Computed values

Formula & Functional & Remark & Intrinsic activation energy of the surface step, from the adsorbed reactant [eV] \\
\hline
dissociation of adsorbed SiCl$_2$F$_2$ into adsorbed SiClF$_2$ and an adsorbed Cl atom on Ni-terminated δ-Ni$_2$Si(100) (axes b < a < c) & RPBE//rev-vdW-DF2 & the reactant is unbound in this method, so this means little & 0.35 \\